amorphous InGaZnO4 (cooled at 270 K/ps), Ga atom (bonded to 4 O; 3.80 Å from the defect) at an O vacancy holding two H (charge +2; as one H on metal and a hydroxyl; the missing O was bonded to 2 In and 2 Ga; nearest metals Ga at 1.8 Å, In at 2.0 Å, Ga at 2.4 Å, In at 2.6 Å and In at 3.7 Å) | r2SCAN (remark: such values missed their lab check; a learned potential made the glass) | quadrupole coupling C_Q of ⁷¹Ga: -14.7 MHz | field-gradient asymmetry η: 0.79